First-principles data

When moissanite-6H (SiC) (initial symmetry P63mc, configuration 2) is calculated with MACE-MPA-0 (machine-learned potential), the energy relative to the P63mc (form 1) structure is -1.20 meV/atom.
When wurtzite ZnS (starting from the wurtzite structure) is calculated with Stillinger-Weber (force field), the energy relative to the P63mc (form 1) structure is -0.03 meV/atom.